{"formula": "AgPt2Sc4", "sg": "R-3m, rhombohedral", "case": "(10-11) surface, 3.9 Å film", "xc": "BEEF-vdW", "work function [eV]": 2.78}
{"formula": "AlNaSe2", "sg": "I-42d, tetragonal", "xc": "LDA", "hole effective mass (harmonic mean over directions) [m0]": 0.519}
{"formula": "In4AgCuAs2Te4", "sg": "C222, orthorhombic", "xc": "PET-OMat-S+D3(BJ) (machine-learned potential)", "Hill-averaged shear modulus GH [GPa]": 17.59, "VRH Young's modulus [GPa]": 47.10, "largest normal-mode wavenumber at the simulation cell's Brillouin-zone center [cm⁻¹]": 209.7, "ΔE_mix vs. I-4m2 CuIn2AsTe2 and I-4m2 AgIn2AsTe2 [meV/atom]": 0.130, "Poisson's ratio (Voigt–Reuss–Hill average)": 0.339, "longitudinal sound velocity vl (polycrystalline) [km/s]": 3.510}
{"formula": "BiTiHf", "sg": "Pnma, orthorhombic", "case": "neutral Bi on the Hf site (BiHf), 24-atom cell, from the pure elements", "xc": "SOGGA11", "remark": "doubtful: it includes the strain energy of another functional's geometry", "defect formation enthalpy ΔHf [eV]": 2.13}